{"compound": "ordered Sn0.5Si0.5O2", "space_group": "C2", "system": "[010] axis strained uniaxially by +1%", "method": "DFT-PBE", "lattice constant a [Å]": 9.117, "lattice constant b [Å]": 5.324, "lattice constant c [Å]": 9.167, "density [g/cm³]": 3.148, "mean distance to the nearest neighbour [Å]": 1.768, "shortest distance from Sn to its first shell of neighbours [Å]": 1.950}